Simulation summary

DFT-PBEsol gives BaSrAg$_2$Zn$_2$ (P$\bar{3}$m1) a formation enthalpy of -0.23 eV atom⁻¹.

DFT (r2SCAN) predicts that Hf$_6$GaSb$_2$ (P$\bar{6}$2m) has a formation enthalpy of -0.57 eV atom⁻¹.

WC predicts that Rb2BaCd2Se2S2 (Cm) (remark: doubtful: it includes the strain energy of another functional's geometry) has a formation enthalpy of -1.15 eV atom⁻¹.

MS-PBEl gives GaAlS$_2$Se (Cm) (remark: doubtful: it includes the strain energy of another functional's geometry) a formation enthalpy of -0.81 eV atom⁻¹.

DFT (r2SCAN) predicts that BaZn$_2$InSn (P4/nmm) has a formation enthalpy of -0.46 eV atom⁻¹.

DFT-PBEsol predicts that MgRuO$_4$ (P2$_1$/c) has a formation enthalpy of -1.48 eV atom⁻¹.

DFT-PBEsol gives BaPd$_2$GeAs (I4/mmm) a formation enthalpy of -0.77 eV atom⁻¹.

DFT-PBEsol predicts that Ni$_6$Ag$_2$CoCu$_3$Sn$_4$ (Cm) has a formation enthalpy of -0.03 eV atom⁻¹.

hybrid DFT (HSE06) gives CuAg$_3$Sb$_4$S$_8$ (Pm) a formation enthalpy of -0.24 eV atom⁻¹.

rVV10 gives TiV2Se6 (C2/m) a formation enthalpy of -0.77 eV atom⁻¹.

BEEF-vdW predicts that AgHgSI (Pmma) has a formation enthalpy of -0.27 eV atom⁻¹.

PET-OMAD-S (machine-learned potential) gives Hf$_2$SiAsTe$_2$ (P$\bar{4}$m2) (remark: doubtful: it includes the strain energy of another functional's geometry) a formation enthalpy of -0.80 eV atom⁻¹.

hybrid DFT (HSE06) gives Sn$_3$Ge$_4$C (P3m1) (remark: doubtful: it includes the strain energy of another functional's geometry) a formation enthalpy of 0.41 eV atom⁻¹.

PET-MAD-S 1.6+D3(BJ) (machine-learned potential) predicts that Hf3TiS5Se3 (Cm) has a formation enthalpy of -1.69 eV atom⁻¹.

vdW-DF3-opt2 gives Ag$_2$HgSnS$_2$Se$_2$ (C2) (remark: doubtful: it includes the strain energy of another functional's geometry) a formation enthalpy of -0.23 eV atom⁻¹.

PET-OMat-S (machine-learned potential) gives Hf$_2$BN (Cmcm) a formation enthalpy of -1.28 eV atom⁻¹.